Simulation summary

| crystal | space group | theory | average partial charge on radium by Bader partitioning [e] | average partial charge on strontium by Bader partitioning [e] | average partial charge on manganese by Bader partitioning [e] | average partial charge on americium by Bader partitioning [e] | average partial charge on oxygen by Bader partitioning [e] |
|---|---|---|---|---|---|---|---|
| RaSrMnAmO6 | #216 | r²SCAN+U | 1.60 | 1.64 | 2.00 | 2.28 | -1.25 |